* Hf2ZrAgN [P2/m], C substituting for N, 1 in 6: HSE substitution energy E_sub 1.6 eV